HSE06 predicts that AgZn2InTe4 in I-4 (remark: with a line 82% as strong at 164 cm⁻¹) has a strongest IR-active phonon frequency from the HSE06 hybrid functional of 170 cm-1.

HSE06 gives trirutile NiO$_6$Sb$_2$ (remark: with a line 99% as strong at 481 cm⁻¹) a strongest IR-active phonon frequency from the HSE06 hybrid functional of 669 cm-1.